DFT results

Crystal; Space group; Theory; Result
C2 Hf1 S2 Zr3; P3m1; r2SCAN meta-GGA; "abs. cross section per particle volume (small sphere in water, 400–700 nm) 22 μm²/μm³; abs. cross section per particle volume (small sphere in water, 700–1350 nm) 5.6 μm²/μm³"
Ba4 Nb3 O12 Y1; Im-3m; r2SCAN meta-GGA; "NN Nb–O separation 1.97 Å; NN Y–O separation 2.20 Å; NN Ba–O separation 2.95 Å"